Calculated properties

With r2SCAN, we obtain for PtSe [P42/mmc, no. 131] a lowest optical-branch frequency at the BZ center (negative for an imaginary mode) of 92.84 1/cm. With r2SCAN, we obtain for Fe8CuNi3 [P-3m1, no. 164] a density of electronic states g(E) within roughly 0.4 eV on either side of the Fermi level of 0.832 states/eV per atom, a spin polarization around the Fermi energy of -67.75 % and a largest on-site spin moment of 2.921 Bohr magnetons.